Computed values

| Compound | Space group | System | Method | Remark | Result |
|---|---|---|---|---|---|
| CdZnGeO4 | Cmcm | - | r²SCAN | - | length of lattice vector a 6.015 Å; unit cell dimension b 9.200 Å; length of lattice vector c 6.309 Å |
| NiAg2Al5 | R3m, #160 | - | DFT-LDA | - | D(E) averaged from about 0.2 eV below to about 0.2 eV above E_F 0.428 states/eV per atom |
| Y2Pd2Ga | P4/mbm, #127 | neutral Pd-on-Ga antisite defect, 30-site supercell, all Δμ = 0 relative to the elemental phases | PET-OMAD-S (machine-learned potential) | - | E_form 0.07 eV |
| Zn4SnSi3P8 | C2, #5 | - | GGA-PBEsol | - | formation energy -0.27 eV/atom |
| (1 0 0) B5As3Sb2 surface | C2, #5 | 11.7 Å thick film | r²SCAN | - | IP 5.42 eV |
| CsAc2F7 | Cmmm | - | GGA-PBEsol | doubtful | harmonic mean of the directional hole effective masses 1.628 m0 |
| VFe3 | Fmmm, #69 | - | SCAN+rVV10 | doubtful | D(E) averaged from about 0.4 eV below to about 0.4 eV above E_F 0.570 states/eV per atom; spin polarization around the Fermi energy -45.24 %; largest atomic spin magnetic moment 2.497 μ_B |
| V2Al3 | P4/m, #83 | - | SevenNet-l3i5 (machine-learned potential) | - | formation energy -0.22 eV/atom |
| BaPd4Bi2 | P42/mnm, #136 | Pb substitutional on Bi, on 1 of 8 sublattice sites | rMS-RPBEl | doubtful: it includes the strain energy of another functional's geometry | energy of substitution 0.25 eV |
| Ta2CoAl3 | R-3m, #166 | - | r²SCAN | - | length of lattice vector a 5.061 Å; length of lattice vector c 11.79 Å |
| Sr2CdPAs | Cmc21, #36 | - | GGA-PBEsol | - | formation energy -0.95 eV/atom |
| (1 0 0) In3AsSb2 surface | C2/m, #12 | 9.1 Å thick film | optB88-vdW | - | E_vac − E_F 4.45 eV |
| (0 0 1) Ni8Al surface | I4/mmm, #139 | 3.5 Å thick film | r²SCAN | - | D(E) averaged from about 0.2 eV below to about 0.2 eV above E_F 1.255 states/eV per atom; spin polarization around the Fermi energy -72.83 %; largest atomic spin magnetic moment 0.671 μ_B |
| (0 1 0) Bi2Te2Se surface | P21/m, #11 | 8.7 Å thick film | DFT-LDA | - | CBM depth below vacuum 4.97 eV |
| TiPd2 | I4/mmm | W substituting for Pd, 1 in 18 | r²SCAN | - | energy of substitution 2.48 eV |
| spinel CdRh2O4 | - | neutral Rh vacancy, 28 atoms/cell | mBJ | - | total magnetization of the cell 3 μ_B; largest atomic spin magnetic moment 0.314 μ_B |
| TlI3 | Pnma | (010) surface, 6.2 Å film | HSE | - | CBM depth below vacuum 3.97 eV |
| (1 1 0) VW2Si6 surface | I4/mmm, #139 | 4.5 Å thick film | r²SCAN | - | E_vac − E_F 4.32 eV |
| (1 0 0) Ir3Co surface | Imm2, #44 | 4.0 Å thick film | GGA-PBEsol | - | mean NN distance 2.450 Å; vertical distance between the film's topmost and bottommost nuclei 2.507 Å; smallest interatomic separation 2.274 Å |
| In7AlSb8 | Amm2, #38 | neutral Al-on-In antisite defect (site 2 of 4), 32-site supercell, all Δμ = 0 relative to the elemental phases | HSE | doubtful: it includes the strain energy of another functional's geometry | E_form -0.09 eV |
| Zr3SSe5 | P3m1, #156 | neutral S vacancy, 36 atoms/cell | N12 | doubtful: the moment doesn't fit the electron count, so bands are partly filled on this k-mesh | theoretical gap between the highest occupied and lowest unoccupied levels 0.000 eV |
| ZnSnSbBi | R3m, #160 | - | r²SCAN | - | atomic volume 33.1 Å³ per atom |
| (0 0 1) rock-salt ThN surface | - | 12.8 Å thick film | HISS | doubtful: it includes the strain energy of another functional's geometry | E_surf 1.33 J m-2 |
| (11-20) Ni2CuAl2 surface | R3m, #160 | 9.3 Å thick film | DFT-LDA | - | theoretical energy band gap 0.00 eV |